{"compound": "surface reaction SiH₃N(CH₃)₂(ads) → N(CH₃)₂(ads) + SiH₃(ads) on Ni/Si-terminated NiSi(111) with preadsorbed Si at a coverage of 2.6 nm⁻²", "system": "1.16 nm² surface supercell", "method": "rev-vdW-DF2", "remark": "this method missed its lab check on clean surfaces' barriers", "activation barrier from the adsorbed reactant [eV]": 0.37, "energy of the transition state relative to the gas-phase reactant [eV]": -0.53, "energy of the transition state less that on the clean surface, both relative to the gas [eV]": 0.81}
{"compound": "the gas-phase ion-pair formation e⁻ + TiF3(NH2) → TiF2(NH2)⁺ + F⁻ + e⁻", "method": "r²SCAN-D4//ωB97X-D3(BJ)", "remark": "not checked against measurements", "thermochemical threshold energy at 0 K [eV]": 10.61}
{"compound": "a-GaZnO (Ga:Zn = 5:1)", "system": "Ga atom (bonded to 5 O; 3.55 Å from the defect) at interstitial H (charge -1; as a hydroxyl; nearest metals Ga at 2.6 Å, Zn at 2.7 Å, Ga at 3.1 Å, Ga at 3.2 Å and Ga at 3.3 Å)", "method": "HSE06 on r²SCAN geometries", "remark": "such values missed their lab check; a learned potential made the glass; metals trap two of the electrons, and in HSE06 such forms are almost never as stable as charge +1; includes a lasting rearrangement of the glass", "quadrupole coupling C_Q of ⁷¹Ga [MHz]": -14.4}
{"compound": "methylated amorphous SiO2 (a model of SiOCH), with 2.8 Si-CH3 and 1.4 OH per nm²", "system": "reaction O-H* + Ru(dmpd)2 → O-Ru(dmpd)* + Hdmpd (Ru(dmpd)2 = bis(2,4-dimethylpentadienyl)ruthenium) at a full inhibitor layer of acetic acid (bound by AcOH + OH* → C2H3O2* + H2O; 0.7 per nm²), 1.45 nm² cell, gas at 10 Pa", "method": "transition-state theory on optB88-vdW//r²SCAN+rVV10", "remark": "not checked against measurements; a higher saddle may lie on the way; from a constrained structure, not a true saddle; one patch of a glass that a learned potential made; the slab may have a lower form; the true top may be higher; with estimated vibrations", "log10 of the net rate per site in s⁻¹, ignoring competing reactions (150 °C)": -22.0, "log10 of the net rate per site in s⁻¹, ignoring competing reactions (250 °C)": -17.9, "log10 of the net rate per site in s⁻¹, ignoring competing reactions (350 °C)": -15.1}
{"compound": "slab model of the tetragonal HfO₂ (101) surface (P42/nmc, free-standing, 5 cation layers)", "system": "indices w.r.t. 3.6×3.6×5.2 Å cell, O swapped for 2 Cl on both sides, 1× per side per 45 Å²", "method": "r²SCAN+rVV10", "remark": "not checked against measurements", "mean bond length in cation layer 1 (counted from the surface, mean of both faces) [Å]": 2.162, "mean bond length in cation layer 2 (counted from the surface, mean of both faces) [Å]": 2.141, "mean bond length in cation layer 3 (counted from the surface, mean of both faces) [Å]": 2.145}
{"compound": "Ta₂N", "space_group": "P3̄1m", "system": "solute Al atoms, chemical-potential range limited by precipitation of the pure elements or by vacancies forming spontaneously, without other compounds as competing phases", "method": "optB86b-vdW on r²SCAN geometries", "remark": "not checked against measurements", "equilibrium activation energy of diffusion as an interstitial, from its most stable site (Ta-rich) [eV]": 6.21, "equilibrium activation energy of diffusion as an interstitial, from its most stable site (N-rich) [eV]": 7.76}
{"compound": "gas-phase reaction Mg(NiPr2)2 → MgH(NiPr2) + iPrN=CMe2", "method": "PBE0-D3(BJ)", "remark": "not checked against measurements; the saddle lies below the separated products", "activation enthalpy at 298 K (one step) [kJ/mol]": 113.7, "activation entropy at 298 K and 1 bar (one step) [J/(mol K)]": -10}
{"compound": "hydroxylated anatase TiO2(001), with 4.7 terminal OH per nm²", "system": "reaction O-TiCl3* + H2O → O-TiCl2(OH)* + HCl (co-reactant's ligand exchange; following O-H* + TiCl4 → O-TiCl3* + HCl; the grafted Ti is bonded to one O and one OH of the surface), 1.28 nm² cell", "method": "RPBE//r²SCAN+rVV10", "remark": "r2SCAN+rVV10 missed its lab check on barriers; a higher saddle may lie on the way; the barrier may be largely the molecule's release from another site", "activation barrier (from the adsorbed state) [eV]": 0.46, "transition-state energy (relative to the separated reactants) [eV]": 0.17}
{"compound": "the gas-phase dissociative ionization e⁻ + TeMe(vinyl) → Te(vinyl) + CH3⁺ + 2 e⁻", "method": "r²SCAN-D4//ωB97X-D3(BJ)", "remark": "not checked against measurements", "thermochemical threshold energy at 0 K [eV]": 12.19}
{"compound": "NiAl", "space_group": "Pm3̄m", "system": "(123)[1̄1̄1] shear loading, all other σ_ij = 0", "method": "DFT (r2SCAN)", "strain energy (at 36.8% shear strain) [meV/atom]": 141.2, "strain energy (at 38.5% shear strain) [meV/atom]": 152.0, "strain energy (at 42% shear strain) [meV/atom]": 173.8, "strain energy (at 45.5% shear strain) [meV/atom]": 195.8}
{"compound": "La interstitial in a-Ta₂N", "system": "largest-void insertion with ionic relaxation, mean of the per-site values", "method": "PBEsol on r²SCAN geometries", "remark": "not checked against measurements; a learned potential made the glass; the glass settled further at some sites", "solution energy (against bulk La) [eV]": 0.61}
{"compound": "Si", "system": "O–vacancy complex (Oᵢ–V_Si), charge +1, spin 1/2, about C2v symmetry, nucleus: Si with 4 Si at 2.35 to 2.37 Å, 3.63 Å from the atom with the most spin, mean of 4 alike", "method": "PBEsol on HSE06 geometries", "remark": "another electronic state than HSE06's", "net spin on the atom (in its Voronoi cell) [electrons]": 0.010}
{"compound": "non-crystalline In–Ga–Zn oxide with [In]:[Ga]:[Zn] = 2:1:1", "system": "O atom (bonded to 3 In; 3.11 Å from the defect) at an O vacancy holding one H (charge -1; as H on metal; the missing O was bonded to 3 In and 1 Ga; nearest metals In at 1.8 Å, In at 2.4 Å, Ga at 2.6 Å, In at 3.5 Å and In at 3.6 Å)", "method": "HSE06 on r²SCAN geometries", "remark": "such values missed their lab check; a learned potential made the glass; it may ionize in a larger cell; metals trap two of the electrons, and in HSE06 such forms are almost never as stable as charge +1; includes a lasting rearrangement of the glass", "quadrupole coupling C_Q of ¹⁷O [MHz]": 4.90}
{"compound": "the aqueous cleavage of the Ge-Ge bond of Ge(GeH3)(OH)2-GeH3 (a cluster model of germanium) by HF with H3O⁺", "system": "3 further explicit waters, etchant at 1 mol/L, its parts already together, associative path", "method": "PBE0-D3(BJ)/SMD//B3LYP-D4", "remark": "this method missed its lab check; the change with temperature is unreliable; ωB97M-V's barriers for Ge and SiGe are far above those from measured etch rates", "log10 of the Eyring rate per bond in s⁻¹ (80 °C, 1 mol/L of preassociated etchant)": -9.9}
{"compound": "gas-phase fragmentation of SnCl₃(NSi₂H₆) into separated NSi₂H₆⁺ (isomerized) and SnCl₃⁻ ions by inelastic electron scattering", "method": "r²SCAN-D4//ωB97X-D3(BJ)", "remark": "not checked against measurements", "thermochemical threshold energy at 0 K [eV]": 5.03}
{"compound": "gaseous CoCl(CO)3", "system": "name: tricarbonylchlorocobalt", "method": "r²SCAN-D4//ωB97X-D3(BJ)", "remark": "a ground state's spin is unsure", "electronic energy of the singlet relative to the triplet [eV]": 0.27}